Computed values

- stannite HgCu2SiTe4 (space group I-42m, no. 121), ruthenium replacing silicon (Ru_Si), sublattice concentration 1/5: LDA (remark: doubtful: it includes the strain energy of another functional's geometry) substitution energy 1.18 eV
- AlMg4Ca5 (space group P4/mmm, no. 123), neutral vacancy on the calcium sublattice (V_Ca) (site 1 of 3), 40-atom host supercell: r²SCAN mean outward shift of the defect site's first shell of neighbours -0.452 Å, largest shift of a host atom 0.459 Å
- Co13Au2Ni12 (space group I4/mmm), far pair: r²SCAN+rVV10 density of states within about 0.4 eV of the Fermi level 0.857 states/eV per atom, spin polarisation near the Fermi level -68.48 %, net spin moment of the cell 32.57 μB, largest spin moment on one atom 1.992 μB
- CaO (space group P63/mmc, no. 194), phosphorus replacing oxygen (P_O), sublattice concentration 1/16: LDA net spin moment of the cell 1 μB, largest spin moment on one atom 0.741 μB
- Sn2Ir3Ti2(11-20) (space group R3m, no. 160), 4.4 Å thick: r²SCAN mean distance to the nearest neighbour 2.502 Å, distance between the film's outermost nuclei 2.876 Å, shortest distance between two atoms 2.398 Å
- Mg4CsAs3 (space group P4/mmm, no. 123), germanium replacing arsenic (Ge_As) (8-fold site), sublattice concentration 1/12: AM05 (remark: doubtful: it includes the strain energy of another functional's geometry) substitution energy 1.72 eV
- Ti2ZrBa3O9 (space group P-3m1, no. 164), neutral vacancy on the barium sublattice (V_Ba) (site 1 of 2), 30-atom supercell, referenced to the pure elements: r²SCAN defect formation energy 9.73 eV
- Ga4In3P4As3 (space group R3m, no. 160), neutral vacancy on the phosphorus sublattice (V_P) (next to 3 Ga and 1 In), 42-atom host supercell: GGA-PBEsol calculated gap between filled and empty levels 0.000 eV
- PtCuAuLa (space group Cmc21, no. 36): GGA-PBEsol energy of formation -0.60 eV/atom
- AlPrH6 (space group R-3m, no. 166): HSE03 largest spin moment on one atom 1.889 μB
- CsCl-type CsH(1 1 0) (space group Pm-3m, no. 221), 15.8 Å thick: WC calculated smallest direct gap 2.621 eV; vs expt.: CsH (Fm-3m): band gap = 4.4 eV (at zero pressure)
- Fe2CeP2(1 0 0) (space group I4/mmm, no. 139), 3.8 Å thick: MACE-MPA-0 (machine-learned potential) surface energy 1.67 J/m2
- YB6 (space group Pm-3m): HISS density of states within about 0.4 eV of the Fermi level 0.104 states/eV per atom
- GaP (space group P42/mnm, no. 136): GGA-PBEsol elastic constant C44 40.55 GPa, Poisson's ratio (Hill average) 0.291, Vickers hardness (empirical estimate) 5.671 GPa, longitudinal speed of sound in a polycrystal 5.688 km/s, transverse speed of sound in a polycrystal 3.087 km/s, elastic Debye temperature 370.4 K; vs expt.: GaP (F-43m): Poisson's ratio = 0.31 (single crystal), Knoop hardness = 950 kgf/mm² (25 g load, orientation-dependent), longitudinal speed of sound = 6.32 km/s (298 K), transverse speed of sound = 3.75 km/s; GaP (cubic, F-43m): Debye temperature = 460 K
- Al4N3P (space group Cmc21, no. 36), oxygen replacing nitrogen (O_N) (site 1 of 2), sublattice concentration 1/18: BEEF-vdW (remark: doubtful) calculated widest gap near the Fermi level 0.887 eV
- ZnPt4La (space group Cmmm, no. 65), magnesium replacing zinc (Mg_Zn), sublattice concentration 1/6: r²SCAN substitution energy -0.29 eV
- Ta2Hf3C5 (space group C2/m, no. 12), neutral vacancy on the hafnium sublattice (V_Hf) (site 1 of 2), 30-atom supercell, referenced to the pure elements: MS1 (remark: doubtful: it includes the strain energy of another functional's geometry) defect formation energy 6.41 eV
- In2Pt (space group Fm-3m, no. 225), silicon replacing platinum (Si_Pt), with 25% silicon: r²SCAN lattice constant a 6.441 Å, mean distance from the doped site to its 8 nearest neighbours 2.835 Å, change in volume per atom 1.735 %
- Sn4MnMg (space group Fmmm, no. 69), copper replacing manganese (Cu_Mn), sublattice concentration 1/4: r²SCAN (remark: doubtful) substitution energy 0.57 eV
- CaTeMoO6 (space group P-421m, no. 113): HSE onset of strong absorption (10 per μm) 4.422 eV, reflectance at 589 nm 13.31 %, refractive index at 589 nm 2.149, extinction coefficient at 589 nm 0.000, refractive index at 193 nm 2.229, extinction coefficient at 193 nm 0.810
- AlIrMnNb(1 1 0) (space group F-43m, no. 216), 4.3 Å thick: r²SCAN (remark: doubtful) electron affinity 4.45 eV
- Ni2Sc3Mg2(1 1 0) (space group Cmmm, no. 65), 10.8 Å thick: PET-OMat-S (machine-learned potential) surface energy 1.20 J/m2
- SnAg4Ba2Ge3 (space group P-4m2, no. 115), neutral vacancy on the silver sublattice (V_Ag) (site 3 of 3), 40-atom host supercell: rVV10 density of states within about 0.4 eV of the Fermi level 0.510 states/eV per atom
- Sc3AgAl3Ge2 (space group P-62m): BLYP density of states within about 0.2 eV of the Fermi level 0.575 states/eV per atom